{"formula": "LaInO3", "sg": "R-3c", "xc": "r²SCAN", "distance to the next valence band [eV]": 0.00}
{"formula": "Na6NiI8", "sg": "Fm-3m, #225", "xc": "r²SCAN+U+rVV10", "net moment [μB/atom]": 0.00}
{"formula": "Ti2Ni9Al", "sg": "P4/mmm, #123", "xc": "r²SCAN", "net moment [μB/atom]": 0.04}
{"formula": "CaMgGa3", "sg": "I-4m2", "xc": "r²SCAN", "states at the Fermi level per eV per atom of its element (Ca 3d)": 0.22, "states at the Fermi level per eV per atom of its element (Ga 4s)": 0.030, "states at the Fermi level per eV per atom of its element (Ga 4p)": 0.22}